Simulation summary

Calculations on perovskite SrZrO$_3$ with 1 substitutional Ca_Zr and 1 V_O in 8 formula units (most stable configuration found, fully relaxed, P1 symmetry, pseudocubic a ≤ b ≤ c) with DFT (LDA) (remark: not checked against measurements; includes local shifts around the defects) yield a mean polar off-centring of zirconium along the a axis of 0.033 Å, a mean Zr polar displacement ⟨u$_b$⟩ of 0.008 Å and an avg. Zr polar shift ∥ c of 0.007 Å.
With DFT (LDA), we obtain for perovskite SrZrO3 with 1 Ga for Zr and 1 F for O in 8 formula units (lowest arrangement found, stress-free, space group P1, pseudocubic axes a ≤ b ≤ c) (remark: not checked against measurements; includes local shifts around the defects) a mean polar off-centring of zirconium along the a axis of 0.001 Å, a mean Zr polar displacement ⟨u$_b$⟩ of 0.007 Å and an avg. Zr polar shift ∥ c of 0.023 Å.
Calculations on perovskite BaZrO3 with 1 Cd for Ba in 8 formula units (stress-free, space group Pm, pseudocubic axes a ≤ b ≤ c) with r²SCAN+rVV10 (remark: not checked against measurements; includes local shifts around the defects) yield a mean polar off-centring of zirconium along the a axis of 0.000 Å, a mean Zr polar displacement ⟨u$_b$⟩ of 0.021 Å and an avg. Zr polar shift ∥ c of 0.042 Å.